Calculated properties

compound	symmetry	case	theory	remark	result
reaction Pt(CH3)2(CO)2* → Pt(CH2)(CH3)(CO)2* + H* on Si-terminated PtSi(011) (axes b < a < c) precovered with 2.5 H per nm²	-	A = 1.58 nm²	harmonic transition-state theory on optB88-vdW//rev-vdW-DF2	the same calculation in rev-vdW-DF2 missed its lab check on clean surfaces' barriers; it may split as it lands; may be too fast, as any rise to the separated fragments isn't counted	decadic logarithm of the forward rate coefficient in s⁻¹ at 200 °C -1.5; decadic logarithm of the forward rate coefficient in s⁻¹ at 300 °C 1.0; decadic logarithm of the forward rate coefficient in s⁻¹ at 400 °C 2.7
amorphous oxide with a metal composition of In:Ga:Zn = 1:3:2	-	O atom (bonded to 1 In, 1 Ga and 2 Zn; 3.89 Å from the defect) at interstitial H (charge +1; as a hydroxyl; nearest metals Zn at 2.5 Å, Zn at 2.5 Å, In at 2.6 Å, In at 2.7 Å and In at 2.8 Å)	HSE06 on r2SCAN geometries	such values missed their lab check; a learned potential made the glass	NQCC C_Q for ¹⁷O 4.36 MHz
fluorinated (001) surface of monoclinic HfO2 with a bridging F coverage of 7.6 nm⁻²	-	F atom (bonded to Hf of the surface) of reacted SiF4 (split into F3Si (on Hf and O) and F (on Hf)), adsorption density 0.95 nm⁻²	PBEsol ΔSCF on r2SCAN+rVV10 geometries	its lab check passed, but had no case like this; one of several forms of this termination; the surface is metastable, as it has a lower form; other products may be lower	F 1s BE (vs. E_vac of the adsorbate-free surface, one-point calibration to experiment) 689.89 eV
wurtzite ZnO (0001) slab model (space group P63mc, 7 cation layers, no substrate)	-	2×2 supercell, 2 × (OH⁻ on the +P face, H⁺ on the −P face), 1 Mg_Zn per 36 Å² cell in the middle layers	r2SCAN+rVV10	not checked against measurements	average bond-vector distortion on doping, cation layer 1 counted from the P⁺ face 0.00 Å; average bond-vector distortion on doping, cation layer 2 counted from the P⁺ face 0.00 Å; average bond-vector distortion on doping, cation layer 3 counted from the P⁺ face 0.01 Å; average bond-vector distortion on doping, cation layer 4 counted from the P⁺ face 0.01 Å; average bond-vector distortion on doping, cation layer 5 counted from the P⁺ face 0.01 Å; average bond-vector distortion on doping, cation layer 6 counted from the P⁺ face 0.00 Å
amorphous oxide with a metal composition of In:Ga:Zn = 3:1:2	-	Zn atom (bonded to 5 O; 2.99 Å from the defect) at an O vacancy with one H 3.6 Å away (charge -1; as H on metal; the missing O was bonded to 3 In and 1 Ga; the metals nearest to the vacant site are Zn at 1.5 Å, Ga at 1.6 Å, In at 2.5 Å, Zn at 2.8 Å and Zn at 3.5 Å)	HSE06 on r2SCAN geometries	such values missed their lab check; a learned potential made the glass; it may ionize in a larger cell; metals trap two of the electrons, and in HSE06 such forms are almost never as stable as charge +1	QCC C_Q for Zn-67 -18.0 MHz
ZrSiO4 (amorphous)	-	reaction Zr-O + NH3 → Zr-NH2 + H-O of one molecule with one Zr-O bond, initial state with the molecule next to one 1.98 Å bond chosen for a low-lying TS, where the attacked Zr has 6 O neighbors and the leaving O has 2 Zr, at 103° to that bond	r2SCAN+rVV10	a learned potential made the glass; other bonds change too	r(Zr_attacked–O_leaving) 1.97 Å; Zr···N separation of the attacked centre and the guest molecule's N 2.34 Å; d(N_molecule–H_transferred) 1.03 Å; distance between the leaving-group oxygen and the transferring hydrogen 2.75 Å
4H-silicon carbide	P63mc	Si-on-C antisite complexed with a F interstitial, 4H polytype, C(h) site, q = 0, S = 1/2, symmetry ~Cs	DD-PBE0 on HSE06 geometries	this charge is never the stable one	net spin magnetization summed over all C sites 0.30 electrons; net spin magnetization summed over all F sites 0.07 electrons; net spin magnetization summed over all Si sites 0.62 electrons
InMe3 adsorbed on GaN(0001), with H on three in four of the top Ga atoms	-	coverage 0.95 per nm², reacted: split into InCH3 (on Ga), CH3 (on Ga) and CH4 (with H from the surface, unbound), 2 In-C bonds opened	ωB97M-V//r2SCAN+rVV10	not checked against measurements; the slab has an unscreened polarization field; other products may be lower	reactive adsorption energy from the gas (negative if exothermic) -2.96 eV
gaseous AlCl2(iPr-amd)	-	name: dichloro(N,N'-diisopropylacetamidinato)aluminium	binary-encounter-Bethe (BEB) theory on G0W0 levels//ωB97X-D3(BJ)	this method missed its lab check	peak value of the total electron ionisation cross-section Q_ion 35.7 Å²
CuAu-type InGaAs2	-	S at the As position complexed with a H interstitial, In and Ga in alternate (001) planes (the real alloy is mostly random), charge 0, atom: S with 1 Ga at 2.36 Å and 2 In at 2.57 Å, part of the defect	HSE06 ΔSCF on r2SCAN geometries	such values missed their lab check, which had only other elements; one k-point can split like atoms by about 0.3 eV	S 2p core-level binding energy shift relative to substitutional S on the As site in charge state +1 -0.72 eV
RP-structured Ba3Hf2O7	-	(001)-oriented film, -2% biaxial strain, Ccce	DFT-PBEsol	not checked against measurements	strain energy with respect to the stress-free structure 146.2 meV per formula unit; average in-plane stress (tensile positive) -5.8 GPa
galena (PbS)	Fm-3m	F on S's site, with the pure elements as reservoirs	r2SCAN+rVV10 with HSE06 band edges	not checked against measurements	defect formation enthalpy with the Fermi energy at midgap -2.05 eV; favored charge state for the Fermi level at the gap center 1 e
A-lanthanum oxide	-	F at the O position complexed with Si at the La position, charge +1, spin 1/2, on the O site with 6 La at a mean 2.73 Å, about C1 symmetry, nucleus: La with 7 O at 2.33 to 2.77 Å, 6.69 Å from the atom with the most spin	DD-PBE0 on HSE06 geometries	this charge is never the stable one; the cell is far too small for this state	spin density integrated over the atom's Voronoi cell 0.005 electrons
cleavage of the Si–O bond in the cluster model Si(NH2)(OH)2–OSiH3 of silicon oxynitride by HF with H3PO4 in water	-	associative mechanism, 3 additional explicit waters, preformed etchant complex at 1 mol/L	ωB97M-V/C-PCM//B3LYP-D4	this method missed its lab check; probably overstates the barrier, as another protonated group would leave first	largest free energy barrier at 25 °C measured from the reactants or any preceding on- or off-pathway minimum 66.4 kJ/mol; log10 of the per-bond transition state theory rate in s⁻¹ at 25 °C with 1 M preformed etchant complex 1.2
perovskite CaTiO3/CaZrO3 (001) superlattice	-	1 and 1 cation planes in alternation, σ = 0 cell, space group P21, pc a ≤ b, monodomain, clamped, 0 K	DFT (LDA)	the same calculation in r2SCAN+rVV10 missed its lab check; the cell is polar, so this may be a frozen ferroelectric's response; r2SCAN+rVV10 overestimates undoped CaTiO3's permittivity	cross-plane relative permittivity εr between applied fields of ±1 MV/cm 45.6; induced polarization P_ind (1 MV/cm, E ⊥ layers) 3.95 μC/cm²; stored energy density U at 1 MV/cm along the stacking direction 1.98 J/cm³
Si• with Ge, O and Si back bonds near the interface of HfO2/SiO2 on Si0.5Ge0.5(001) coherently strained to Si	-	0.7 Å into the Si0.5Ge0.5 from interface 1, the upper (001) face of Si0.5Ge0.5 against SiO2, total charge 0, reaction: Si-H → H in one of that atom's back bonds	RPBE	one path at one site in one model; the same calculation in HSE06 missed its lab check	activation barrier in the forward direction 1.98 eV